Simulation summary

| Formula | Space group | Case | Functional | Formation energy per atom [eV atom⁻¹] | observed |
|---|---|---|---|---|---|
| tetragonal platinous sulfide | P4_2/mmc | - | r²SCANh | -0.62 | formation enthalpy = -81.6 kJ/mol (cooperite) |
| tetragonal CoCr9B6 | I4/m | - | r²SCAN | -0.27 | - |
| base-centered orthorhombic (BCO) titanium nickelide | - | - | r²SCAN | -0.40 | TiNi (CsCl type, Pm-3m): formation enthalpy = -15.9 kcal/mol, or -0.345 eV/atom (298 K) |
| Zr6CoAs2 | P-62m | - | PBEsol | -0.80 | - |
| Mg2Rh3Bi | P-3m1 | - | r²SCAN | -0.43 | - |
| trigonal SnAl16Sr7Si16O64 | P-3 | - | r²SCAN | -3.21 | - |
| orthorhombic ZnIrZr | Cmcm | - | r²SCAN | -0.81 | - |
| orthorhombic Sc2SeS2 | Immm | - | r²SCAN | -2.11 | - |
| triclinic Cd8Ag15NaSi8S32 | P1 | - | r²SCANh | -0.64 | - |
| Zn8Se7S | F-43m | - | r²SCAN | -0.86 | - |
| Zr15RhSi16 | C2 | - | r²SCAN | -0.91 | - |
| tetragonal Hf2ScSb | I-4 | - | r²SCAN | -0.53 | - |
| NdSbO4 | P21/c | - | HSE06 | -2.39 | - |
| hexagonal Al2Fe3Th | P6/mmm | - | r²SCAN | -0.20 | - |
| hexagonal Hf2GeN | P6_3/mmc | - | PBEsol | -1.23 | - |
| orthorhombic copper silver sulfide | Cmcm | - | HSE06 | -0.23 | - |
| BaSrAuSi3 | Fmmm | - | r²SCAN | -0.67 | - |
| triclinic MgBa15Te8O40 | P1 | - | r²SCANh | -2.24 | - |
| tetragonal Ni20La15P20O10F | I4 | no spin | r²SCAN | -1.73 | - |
| tetragonal Ta2Se | P4/nmm | - | vdW-DF-cx | -0.47 | - |
| orthorhombic Ru2MgP | Cmcm | - | r²SCAN | -0.51 | - |
| Ca8Mn8ZrSi7O32 | Cm | - | HSE06 | -2.81 | - |
| monoclinic MgTeO4 | P2_1/c | - | r²SCAN | -1.77 | - |
| Ag6ZnGa | P4/mmm | - | r²SCAN | 0.01 | - |